DFT results

| compound | symmetry | case | functional | remark | result |
|---|---|---|---|---|---|
| carborundum (SiC) | No. 186 | Si_i at the Si core of the Frank partial (vacancy type), 4H polytype, b = 1/4[0001], line direction ⟨11-20⟩, fault plane (0001), lowest-energy core found, one defect every 12.3 Å along the line | HSE06 on r2SCAN geometries | not checked against measurements | most stable charge state (at the core, Fermi level at mid-gap) 1 e; most stable charge state (in the bulk, Fermi level at mid-gap) 2 e; transition level above the bulk valence band (+2/+1, at the core) 1.28 eV; transition level above the bulk valence band (+1/-2, at the core) 1.83 eV; transition level above the bulk valence band (+3/+2, in the bulk) 0.87 eV; transition level above the bulk valence band (+2/0, in the bulk) 2.17 eV |
| adsorbed RhCl(PF3)2 on Al/Rh-terminated RhAl(110) | - | - | RPBE//rev-vdW-DF2 | the same calculation in rev-vdW-DF2 missed its lab check on binding energies; some starts fell apart, so it may be short-lived | harmonic free energy of adsorption at 10 Pa (200 °C) -0.18 eV; harmonic free energy of adsorption at 10 Pa (300 °C) 0.10 eV; harmonic free energy of adsorption at 10 Pa (400 °C) 0.37 eV |
| polar o-phase Hf0.5Zr0.5O2 (Pca2_1) doped with Al on 6.25% of cation sites, with 1.56% of the O sites vacant for charge compensation and a further 3.12% vacant uncompensated | - | fully relaxed (zero stress), one Hf15Zr15Al2O61 SQS realization, single ferroelectric domain, Voigt axes 1 ∥ long lattice vector and 3 ∥ P counted from fluorite | r2SCAN+rVV10 | not checked against measurements | piezoelectric constant d33,f of a clamped film (along c) -4.62 pm/V |
| amorphous SiO2 with 4.1 OH per nm² | - | reaction [CHO2]* + Hf(NMe2)4 → NMe2* + [CHO2]Hf(NMe2)3 (Hf(NMe2)4 = tetrakis(dimethylamido)hafnium) at a full inhibitor layer of HCOOH (bound by HCOOH + OH* → CHO2* + H2O; 4.1 per nm²), less one molecule per cell,, 1.45 nm² cell | HSE06-D3(BJ)//r2SCAN+rVV10 | not checked against measurements; one patch of a glass that a learned potential made; the slab has a lower form | reaction energy (from the separated reactants to the adsorbed products) -1.59 eV; reaction energy (from the separated reactants to the separated products) -0.89 eV |
| amorphous In-Ga-Zn oxide (In:Ga:Zn = 5:1:3) | - | In atom (bonded to 5 O; 2.81 Å from the defect) at interstitial H (charge -1; as a hydroxyl; nearest metals Ga at 2.4 Å, Ga at 2.6 Å, Zn at 2.6 Å, In at 2.7 Å and In at 2.8 Å) | HSE06 on r2SCAN geometries | such values missed their lab check, which had only other elements; a learned potential made the glass; it may ionize in a larger cell; metals trap two of the electrons, and in HSE06 such forms are almost never as stable as charge +1; includes a lasting rearrangement of the glass | quadrupole coupling C_Q of ¹¹⁵In -140 MHz |
| C | Fd-3m | coherent twin boundary on (111), under 3% compressive strain along the plane's normal, counting the work against that constant stress, repeated every 36 Å | TASK on r2SCAN geometries | not checked against measurements; a shift away from the gap comes only from the repetition | computed band gap narrowing -0.055 eV; valence band edge relative to the perfect crystal's -0.017 eV; conduction band edge relative to the perfect crystal's 0.038 eV |
| low-density amorphous InGaZnO4 (4.75 g/cm³) containing one interstitial O2 molecule | - | vs. gas-phase O2, Fermi level set to the CB edge, site by a void, relaxed structure for q = 0: triplet O2, zero metal coordination on each O | HISS | a learned potential made the glass; not checked against measurements, and a related check on crystals missed; without dispersion; one site in one model | formation energy (charge 0) -0.03 eV; formation energy (charge -1) -0.46 eV; formation energy (charge -2) -0.61 eV |
| clean (110) surface of molybdenum | - | F atom (bonded to W, and to Mo of the surface; one of 3 alike) of intact adsorbed WF6, adsorbed at a surface density of 0.89 × 10¹⁴ per cm² | RPBE ΔSCF on r2SCAN+rVV10 geometries | not checked against measurements; partly dissociated, with a bond stretched by over 18%; at best metastable, as a reacted form is lower | core-level F 1s binding-energy shift (relative to F bonded to W in gaseous WF6, after adding the adsorbate-free surface's work function) -3.97 eV |
| elementary step C2H5* + * → CH3* + CH2* on tetragonal WSi2(112) with Si termination | - | - | optB88-vdW//rev-vdW-DF2 | the same calculation in rev-vdW-DF2 missed its lab check | activation barrier from the adsorbed reactant 2.55 eV |
| wurtzite aluminium nitride | - | substitutional oxygen impurity at the nitrogen site, charge 0, spin 1/2, about Cs symmetry, nucleus: Al with 4 N at 1.87 to 1.90 Å, 3.12 Å from the atom with the most spin, mean of 2 alike | HSE06 | this charge is never the stable one | quadrupole coupling eQVzz/h of ²⁷Al 2.11 MHz; field-gradient asymmetry η 0.54; net spin on the atom (in its Voronoi cell) 0.012 electrons; net s spin on the atom (in its PAW sphere) 0.004 electrons; net p spin on the atom (in its PAW sphere) 0.003 electrons; net d spin on the atom (in its PAW sphere) 0.001 electrons |
| gas-phase dissociative electron attachment e⁻ + CH2OMe → CH3OCH⁻ + H | - | parent molecule: methoxymethyl radical | CCSD(T)//ωB97X-D3(BJ) | not checked against measurements | thermochemical threshold energy at 0 K 3.70 eV |
| α-germanium | - | hydrogen interstitial adjacent to the oxygen interstitial, at the measured lattice, charge +1, C2 symmetry, local vibrational mode: the 2nd highest of 5, a bend or wag of H across its bond to O | r2SCAN | - | isotope shift of the harmonic wavenumber (D in place of the defect's H) -283.4 cm-1; harmonic H/D wavenumber ratio (D in place of the defect's H) 1.343; isotope shift of the harmonic wavenumber (¹⁸O in place of ¹⁶O at the defect's O) -3.8 cm-1 |
| the reaction Ru(Me-amd)2(CO)2(g) → Ru(s) + 2 CH3NC(CH3)NCH2(g) + 2 CO(g) + H2(g) | - | Me-amd: N,N'-dimethylacetamidinate | CCSD(T) with measured sublimation enthalpies | - | reaction enthalpy at 298 K 3.50 eV |
| amorphous indium gallium zinc oxide with an atomic ratio of In:Ga:Zn = 2:2:1 | - | Zn atom (bonded to 4 O; to 5 O without the defect; 3.77 Å from the defect) at interstitial H (charge -1; as H on metal; nearest metals Ga at 1.6 Å, Ga at 2.4 Å, Zn at 2.5 Å, Zn at 3.0 Å and In at 3.5 Å) | HSE06 on r2SCAN geometries | such values missed their lab check; a learned potential made the glass; usually not the lowest form at this charge; includes a lasting rearrangement of the glass | quadrupole coupling C_Q of ⁶⁷Zn 9.1 MHz |
| unpassivated (010)-oriented NiSi (Pnma axes, with b the smallest lattice constant) | - | reaction [C4H9S]* + HfCl4 → Cl* + [C4H9S]HfCl3 at a full inhibitor layer of butanethiol (bound by BuSH → C4H9S* + H*; 4.4 per nm²), less one molecule per cell,, 1.13 nm² supercell, gas pressure 10 Pa | transition-state theory on r2SCAN+rVV10 | not checked against measurements; from a constrained structure, not a true saddle; the reference layer relaxed to a lower form; the separated products may be too high; the slab has a lower form; with estimated vibrations | log10 of the net rate per site in s⁻¹, ignoring competing reactions (150 °C) -5.9; log10 of the net rate per site in s⁻¹, ignoring competing reactions (250 °C) -2.0; log10 of the net rate per site in s⁻¹, ignoring competing reactions (350 °C) -0.6 |
| amorphous indium-gallium oxide (1:1 In:Ga) | - | In atom (neighbours O at 2.03, 2.12, 2.13, 2.23 and 2.29 Å; nearest metal Ga at 3.09 Å; 2.73 Å from the defect) at interstitial H (charge +1; as a hydroxyl; nearest metals Ga at 2.4 Å, In at 2.7 Å, In at 2.8 Å, Ga at 3.1 Å and Ga at 3.3 Å) | HSE06 ΔSCF on r2SCAN geometries | not checked against measurements; a learned potential made the glass; without the cell's charged background, about 0.2 eV higher per unit of positive charge | core-level In 3d binding-energy shift (relative to its element's mean in the defect-free film) 0.28 eV |